* ZnTe [P-43m]: GGA-PBE computed Eg^dir 0.52 eV; vs measured: ZnTe (cubic, F-43m): band gap = 2.26 eV (300 K)
* TiAs2Se2S3 [C2]: HSE computed Eg^dir 0.91 eV
* KLaO2 [P63/mmc]: HSE computed Eg^dir 5.27 eV
* Bi2Y4Te3 [P-3m1]: HSE computed Eg^dir 1.30 eV